Simulation summary

Q: What does r²SCAN give for a sheet of TiPBr?
A: The lattice parameter a is 3.565 angstrom and the vertical distance between the top and bottom atoms is 2.997 angstrom.